crystal  symmetry  system  functional  remark  result
Zn interstitial in a-MoN  -  relaxed from the largest voids, mean over sites  RPBE on r2SCAN geometries  the same calculation in r2SCAN missed its lab check; a learned potential made the glass; some hops end in hardly any well; other atoms move most in some hops; single hops understate the barrier to diffusion  barrier of the easiest single hop 0.83 eV; solution energy at the easiest hop's saddle (against bulk Zn) 1.97 eV
monoclinic ZrO2  P21/c  Mg on Zr's site next to N on O's site, charge +2, spin 1/2, on the O site with 3 Zr at a mean 2.09 Å, about C1 symmetry, nucleus: O with 1 N at 1.36 Å and 2 Zr at 2.17 to 2.28 Å, 1.36 Å from the atom with the most spin  HSE06  -  principal ¹⁷O hyperfine value (smallest in size) 10.7 MHz; principal ¹⁷O hyperfine value (middle in size) 12.7 MHz; principal ¹⁷O hyperfine value (largest in size) -56.5 MHz; core-polarization part of the isotropic ¹⁷O hyperfine coupling 16.6 MHz
step in which adsorbed CHC(CF₃)O and adsorbed O react to give adsorbed CC(CF₃)O and adsorbed OH on Rh(100)  -  -  rev-vdW-DF2  not checked against measurements  reaction energy (each species adsorbed separately) 0.21 eV
non-crystalline In–Ga–Zn oxide with [In]:[Ga]:[Zn] = 10:1:1  -  In atom (bonded to 5 O; 2.75 Å from the defect) at an O vacancy holding one H (charge +1; as H on metal; the missing O was bonded to 3 In and 1 Zn; nearest metals In at 2.2 Å, In at 2.3 Å, Zn at 2.7 Å, In at 2.7 Å and Zn at 3.6 Å)  r²SCAN  such values missed their lab check, which had only other elements; a learned potential made the glass  quadrupole coupling C_Q of ¹¹⁵In -422 MHz; field-gradient asymmetry η 0.27
amorphous In-Ga-Zn oxide (In:Ga:Zn = 3:1:1)  -  In atom (with a share of the trapped electrons; neighbours O at 2.08, 2.26 and 2.45 Å; H at 2.03 Å; nearest metal Ga at 2.71 Å; 1.5 Å from the defect) at an O vacancy with one H 2.7 Å away (charge -1; as H on metal; the missing O was bonded to 2 In and 1 Ga; the metals nearest to the vacant site are In at 1.5 Å, Ga at 1.7 Å, In at 2.9 Å, Zn at 3.2 Å and In at 3.3 Å)  r²SCAN  not checked against measurements; a learned potential made the glass; metals trap two of the electrons, and in HSE06 such forms are almost never as stable as charge +1; includes a lasting rearrangement of the glass; without the cell's charged background, about 0.2 eV higher per unit of positive charge; with the core hole its sign may differ  initial-state In 1s binding-energy shift (relative to its element's mean in the defect-free film) 0.46 eV; initial-state In 1s binding-energy shift (relative to the same atom without the defect) 0.14 eV
interstitial C near SiO₂ on the (0001)/(000-1) faces of 4H-SiC, model 3  -  3.6 Å into the 4H-SiC from interface 2, the C face, (000-1), of 4H-SiC against SiO2, bonded to 1 C + 3 Si at charge +2, bonded to 1 C + 3 Si at charge -2  HSE06  one site in one model; this method missed its lab check  transition level above valence band of amorphous SiO2 (+1/0) 4.20 eV; transition level below conduction band of amorphous SiO2 (+1/0) 3.28 eV
interstitial-type Ga defect near the boundary of non-crystalline Al₂O₃ on non-crystalline InGaZn₄O₇  -  0.2 Å into the amorphous Al2O3 from interface 1, bonded to 4 O at charge +3, bonded to 3 O + 2 Zn at charge +1  r²SCAN  one site in one model; shallow levels aren't counted; includes a wider rearrangement of the stack; the defect moves or rebonds away from this site; its depth differs with its charge  stable charge across the gap of amorphous InGaZn4O7 3 e
aqueous cleavage of the In-O bond of In(OH)2(H2O)-OSn(OH)3 (a cluster model of an oxide of In, Ga, Zn or Sn, such as IGZO or ITO) by water  -  3 further explicit waters, in pure water, hydrolysis  r2SCAN-D4/SMD//B3LYP-D4  this method missed its lab check; the metal has fewer neighbors than in many solids, so may react far more easily than its film; the metal may hold too few waters; ωB97M-V's barriers on metals are below measured ones; forms with a further bridge, which can be much lower, were left out  Gibbs energy barrier at 25 °C (largest rise from the reactants or any minimum reached first) 46.5 kJ/mol; log10 of the Eyring rate per bond in s⁻¹ (25 °C, in pure water) 4.7
β-Si3N4  P63/m  B on Si's site next to O on N's site, on the N site with 3 Si neighbours at a mean 1.74 Å, net spin 1 μB at charge -1 and 0 μB at charge -2, in a metastable form at charge -1  r²SCAN  one charge is never the lowest (negative U); the pair isn't bound at some charges; such barriers missed their lab check, and real ones can be far lower  classical capture barrier from the configuration-coordinate curves (electron capture at charge -1) 0.01 eV; Marcus capture barrier (electron capture at charge -1) 0.01 eV; Marcus capture barrier (hole capture at charge -2) 0.52 eV
gaseous GeCl3(hfac)  -  name: trichloro(hexafluoroacetylacetonato)germane  r2SCAN-D4//ωB97X-D3(BJ)  not checked against measurements  vertical ionization energy 10.08 eV; adiabatic ionization energy 9.67 eV; vertical electron affinity 1.82 eV; adiabatic electron affinity 3.04 eV; anion vertical detachment energy 3.52 eV
SiO₂/Si(001) (model 3)  -  Si atom (bonded to 1 H at 1.59 Å and 3 Si at 2.33 to 2.34 Å; bonded to the added H; 8.6 Å into the Si from the other interface) at interstitial H (charge +1; 8.3 Å into the Si from the interface) in a stack  HSE06  one small model of the interface  intrinsic-atomic-orbital (IAO) charge of Si (ground state) 0.23 e
non-crystalline In–Ga–Zn oxide with [In]:[Ga]:[Zn] = 2:1:3  -  O atom (of a hydroxyl; neighbours Zn at 1.98 Å (which has 4 O), In at 2.17 Å (6 O), Zn at 2.19 Å (5 O); H at 1.013 Å; 1.01 Å from the defect) at interstitial H (charge +1; as a hydroxyl; nearest metals Zn at 2.4 Å, Zn at 2.5 Å, In at 2.5 Å, Ga at 2.7 Å and In at 2.7 Å), 1 eV broadening, energy scale calibrated to ZnO's measured peak  r2SCAN with half a core hole  such values missed their lab check; a learned potential made the glass; includes a lasting rearrangement of the glass  onset of the O K-edge absorption (where the cross-section reaches 0.25 Mb) 533.31 eV; centroid of the O K-edge absorption (over 528 to 548 eV) 540.30 eV; peak energy of the O K-edge absorption (1st of 3 peaks) 535.0 eV; peak energy of the O K-edge absorption (2nd of 3 peaks) 537.6 eV; peak energy of the O K-edge absorption (3rd of 3 peaks) 542.1 eV
MoO2(acac)2 adsorbed on Mo(321) precovered with 1.2 acac per nm²  -  1.67 nm² cell, acac: acetylacetonate  RPBE//rev-vdW-DF2  the same calculation in rev-vdW-DF2 missed its lab check on clean surfaces  adsorption energy (negative if bound) -2.24 eV
hafnon (HfSiO₄)  -  Co interstitial  r2SCAN with HSE06 band edges  a lower state may be missing; less sure for a partly filled d or f shell; the host's gap may be too narrow  transition level above valence band (-1/-3) 6.36 eV; transition level below conduction band (-1/-3) 0.88 eV
HCHO* → CH₂* + O* on Ru(0001) precovered with 9.8 CO/nm²  -  1.02 nm² cell  optB88-vdW//rev-vdW-DF2  the same calculation in rev-vdW-DF2 missed its lab check on clean surfaces' barriers; any barrier to entering the layer is left out  energy of the transition state relative to the gas-phase reactant -0.05 eV
CH₃CH(CH₂)CH₃ on Al-terminated theta-phase CuAl₂(001) with a preadsorbed nitrogen density of 8.2 × 10¹⁴ atoms/cm²  -  1.46 nm² cell  rev-vdW-DF2  the surface itself rearranges; the layer rearranges into a higher form than its reference, and a lower one may exist; the layer has a lower arrangement that the search missed; the search may have missed a lower arrangement of the layer; may include a further rebuilding of the surface  net Bader charge on the adsorbate -0.75 e; work function change on adsorption -0.31 eV; highest harmonic wavenumber of the adsorbate 3009 cm-1
bare tetragonal SrTiO3(001), SrO-ended  -  ordered monolayer of the amine C8H19N (R-NH2 → RNH2*, R = octyl), 4.95 molecules per nm², 3 per cell  r2SCAN+rVV10 on rev-vdW-DF2 geometries  not checked against measurements  reaction energy per molecule (from the uncoated surface and the gas, negative if favourable) -1.39 eV
VSi₂  P6₂22  isolated [21̄1̄0] nanowire with a diameter of 0.97 nm, made, 27 atoms per repeat, as V9Si18, 300 K, current along the wire  r²SCAN  not checked against measurements; partly reconstructed from the ideal cut; magnetic here, unlike the bulk, perhaps spuriously  ballistic conductance (Fermi level shifted by -0.2 eV) 3.16 G₀; ballistic conductance (Fermi level shifted by -0.1 eV) 2.09 G₀; ballistic conductance (Fermi level shifted by +0.1 eV) 3.23 G₀; ballistic conductance (Fermi level shifted by +0.2 eV) 3.43 G₀
dissociation of adsorbed SiH₃CH₃ into adsorbed SiH₂CH₃ and H on the Si-terminated C54-TiSi₂(111) surface precovered with 4.4 CH₃CH(CH₃)O/nm²  -  1.36 nm² cell  r2SCAN+rVV10//rev-vdW-DF2  the same calculation in rev-vdW-DF2 missed its lab check on clean surfaces' barriers; the layer has a lower arrangement that the search missed; the saddle has no imaginary mode on a rigid slab; the surface itself rearranges; counts from the reactant's rearranged layer; the top may be too high, as its layer is in a higher form than the reactant's; the search may have missed a lower arrangement of the layer; a reactant or product has no intact minimum  energy of the transition state relative to the gas-phase reactant 0.97 eV
hexagonal La₂O₃  P3̄m1  N dopant on an O site next to a N dopant on an O site, charge +1, spin 1/2, on the O site with 6 La at a mean 2.73 Å and the O site with 4 La at a mean 2.39 Å, about Cs symmetry, nucleus: La with 2 N at 2.34 to 2.70 Å and 5 O at 2.35 to 3.01 Å, 2.7 Å from the atom with the most spin, mean of 2 alike  DD-PBE0 on HSE06 geometries  this charge is never the stable one; the isotropic part lacks core polarization  isotropic ¹³⁹La hyperfine coupling a -2.40 MHz; axial ¹³⁹La hyperfine coupling b (A∥ = a + 2b) 4.78 MHz
bare Re(0001)  -  ordered monolayer of the thiol C18H38S (R-SH → RS* + ½ H2, R = octadecyl), 4.36 molecules per nm², 2 per cell  rev-vdW-DF2  this kind of calculation missed its lab check  monolayer thickness (from the uncoated surface's top atom to the molecules', not counting H) 19.4 Å
amorphous In-Ga oxide (In:Ga = 1:2)  -  Ga atom (bonded to 6 O; 3.71 Å from the defect) at an O vacancy (charge +2; the missing O was bonded to 1 In and 2 Ga; nearest metals Ga at 1.7 Å, Ga at 2.0 Å, In at 2.5 Å, Ga at 3.0 Å and Ga at 3.0 Å)  r²SCAN  not checked against measurements; a learned potential made the glass; without the cell's charged background, about 0.2 eV higher per unit of positive charge; with the core hole its sign may differ  initial-state Ga 1s binding-energy shift (relative to its element's mean in the defect-free film) -0.08 eV; initial-state Ga 1s binding-energy shift (relative to the same atom without the defect) 0.09 eV
N at the Σ17 (410)[001] symmetric tilt grain boundary in fcc Cu  -  interstitial, 1.26 solute atoms per nm²  r2SCAN + Landauer transport  this method missed its lab check on pure metals' clean boundaries; may not be converged  specific resistance added to the clean boundary's 0.184 fΩ m²; specific resistance 0.313 fΩ m²; mean electron reflection probability 26.2 %; Landauer conductance per area 0.8382 ×10¹⁵ S/m²
amorphous InGaZnO₄ surface with 6.9 OH groups per nm²  -  band of the O-H stretch of hydrogen-bonded OH bonded to two Zn (the higher in wavenumber of 2 such; one mode per cell) at the reacting site after the step O-MoO2Cl* + H2O → O-MoO2(OH)* + HCl (earlier: MoO2Cl2 binds at O-H and loses Cl as HCl), 1.2 nm² cell  PBEsol  one small patch, and a learned potential made the glass; the product may have lower forms  mean length of the stretching bonds 0.979 Å
Pca2_1 ZrO₂:(Y,Gd) with 3.12% Y and 3.12% Gd on the cation sublattice and 1.56% charge-compensating V_O on the O sublattice  -  stress-free, one quasi-random Zr30YGdO63 cell, lowest unconstrained path found for polarization reversal in 32 formula units  LDA  not checked against measurements  switching barrier 25.0 meV per formula unit
Y adatom on freestanding 1H-MoS₂ (monolayer) with one Mo atom substituted by Re  -  -  RPBE on r2SCAN+rVV10 geometries  not checked against measurements; a trap on the path costs more to leave  barrier to pass through the sheet from where it lands 3.96 eV
amorphous In-Ga oxide (In:Ga = 1:5)  -  O atom (bonded to 1 In and 2 Ga; 3.09 Å from the defect) at an O vacancy with one H 2.9 Å away (charge -1; as H on metal; the missing O was bonded to 4 Ga; the metals nearest to the vacant site are Ga at 1.4 Å, Ga at 1.5 Å, Ga at 2.4 Å, Ga at 3.5 Å and Ga at 3.8 Å)  r²SCAN  such values missed their lab check; a learned potential made the glass; metals trap two of the electrons, and in HSE06 such forms are almost never as stable as charge +1  quadrupole coupling C_Q of ¹⁷O 6.33 MHz; field-gradient asymmetry η 0.26
wurtzite AlN(0001) capacitor with short-circuited W(110) electrodes  -  8 cation planes thick, bcc W strained to fit the film, abrupt single-domain model, polarized from bottom to top, with one N vacancy in the layer of cation plane 6 from the bottom, one per 42 Å², neutral cell, planes counted from the interface that the polarization points away from  r2SCAN+rVV10  not checked against measurements  defect-induced band shift relative to the Fermi level in cation plane 7 -0.92 eV; defect-induced band shift relative to the Fermi level in cation plane 8 -0.25 eV
non-crystalline In–Ga–Zn oxide with [In]:[Ga]:[Zn] = 1:4:1  -  H atom (neighbours Ga at 1.64 Å (which has 4 O), Ga at 1.92 Å (4 O); nearest O at 2.30 and 2.46 Å) at an O vacancy holding one H (charge -1; as H on metal; the missing O was bonded to 1 In and 2 Ga; nearest metals In at 1.8 Å, Ga at 1.8 Å, Ga at 2.4 Å, Ga at 3.2 Å and Ga at 3.3 Å)  r²SCAN  such values missed their lab check, which had only other elements; a learned potential made the glass; metals trap two of the electrons, and in HSE06 such forms are almost never as stable as charge +1  quadrupole coupling C_Q of ²H 0.056 MHz; field-gradient asymmetry η 0.44
HfB2  P6/mmm  dissolved Cr, rich limits set by the pure elements or spontaneous vacancies, ignoring other compounds  r²SCAN  not checked against measurements; may not be converged with the cell's size; this route is in doubt  equilibrium activation energy of diffusion as an interstitial, from its most stable site (Hf-rich) 8.68 eV; equilibrium activation energy of diffusion as an interstitial, from its most stable site (B-rich) 11.89 eV
COH* → OH* + C* on Al/Co-terminated CoAl(110)  -  -  harmonic transition-state theory on rev-vdW-DF2  this method missed its lab check on barriers  log10 of the backward rate constant in s⁻¹ (300 °C, per site at unit coverages) 1.4
breaking of the Ge-O bond in a cluster model of SiGe, GeH(SiH₃)₂-OH, on reaction with HF₂⁻ in the aqueous phase  -  3 further explicit waters, etchant at 1 mol/L, associative path  r2SCAN-D4/SMD//B3LYP-D4  this method missed its lab check; the change with temperature is unreliable  log10 of the Eyring rate per bond in s⁻¹ (80 °C, 1 mol/L of etchant) 4.8